With LDA, we obtain for the (010) surface of LiMg2Sn in Cm (8.3 Å film) a surface energy of 0.6 J m⁻². With SevenNet-0 (machine-learned potential), we obtain for the (11-20) surface of YAlO3 in R-3c (5.3 Å film) a surface energy of 1.1 J m⁻². Calculations on a (11-20) slab of cadmium tin diarsenide (CdSnAs2) in R-3m, no. 166 (6.0 Å thick) with RPBE (remark: doubtful: it includes the strain energy of another functional's geometry) yield a surface energy of 0.4 J m⁻². With LDA, we obtain for a (1 1 1) slab of aluminium (Al) in Fm-3m, no. 225 (14.0 Å thick) (remark: doubtful: it includes the strain energy of another functional's geometry) a surface energy of 1.0 J m⁻². As measured, Al (fcc, Fm-3m) has a mean surface energy of 1.1 J/m². Calculations on the (110) surface of zinc-blende CdS in F-43m (14.6 Å film) with PBE yield a surface energy of 0.4 J m⁻². Calculations on RbBiO2(0 0 1) in C2/c, no. 15 (10.1 Å thick) with r2SCAN+D3(BJ) yield a surface energy of 0.4 J m⁻². With SevenNet-0 (machine-learned potential), we obtain for the (10-10) surface of Ti2InN3 in P-3m1 (5.3 Å film) a surface energy of 1.3 J m⁻². Calculations on Ni2CuAl3(0 1 0) in Cmmm, no. 65 (12.3 Å thick) with EAM (force field) yield a surface energy of 1.1 J m⁻².